NiRh2 [P-3m1] / r2SCAN meta-GGA / electronic density of states near the Fermi level (within about 0.2 eV): 1.264 states/eV per atom / degree of spin polarisation around EF: -20.09 % / largest local magnetic moment (spin contribution): 0.840 μ_B
Ni4Zn [I4/m] / HSE06 hybrid DFT / electronic density of states near the Fermi level (within about 0.2 eV): 0.402 states/eV per atom / degree of spin polarisation around EF: -45.32 % / largest local magnetic moment (spin contribution): 0.751 μ_B